Q: What does HSE06 (partly with r2SCAN force constants) + T-matrix and Boltzmann transport give for Gd on Al's site in wurtzite AlN (P63mc) (neutral, 1e20 defects/cm³, averaged over directions) (remark: the same calculation in r2SCAN missed its lab check)?
A: The κL (300 K, defect mass perturbation only) is 127 W m⁻¹ K⁻¹ and the LTC at room temperature with the defect modelled solely by changes in interatomic force constants is 173 W m⁻¹ K⁻¹.

Q: What does PBEsol (partly with r2SCAN force constants) + T-matrix and Boltzmann transport give for a cadmium-on-silicon substitution (Cd_Si) in zinc blende SiC (-2 charge state, 1 × 10²⁰ defects per cm³, excluding phonon scattering by free carriers) (remark: the same calculation in r2SCAN missed its lab check on dopants that give free carriers; may not be converged in the phonon mesh; from a small supercell, whose images affect the defect strongly)?
A: The κL (300 K, defect mass perturbation only) is 199 W m⁻¹ K⁻¹.